First-principles data

Task: estimate the r2SCAN+rVV10 result for wurtzite AlN alloyed with Lu at 33.3% of the cation sites ((0001) film, biaxial strain ε = -2%, one Al₃₂Lu₁₆N₄₈ quasirandom cell, no domain walls) (remark: not checked against measurements).
Answer: elastic constant C11 298 GPa, elastic constant C12 151 GPa, elastic constant C13 133 GPa, elastic constant C33 270 GPa and elastic constant C44 73 GPa

Q: What does r2SCAN+rVV10 give for wurtzite GaN with 8.33% Sr and 8.33% Si on the cation sublattice (no applied stress, one SQS realization with cell contents Ga₄₀Sr₄Si₄N₄₈, uniformly poled (one domain)) (remark: not checked against measurements)?
A: The elastic constant C11 is 304 GPa, the elastic constant C12 is 123 GPa, the elastic constant C13 is 104 GPa, the elastic constant C33 is 321 GPa and the elastic constant C44 is 80 GPa.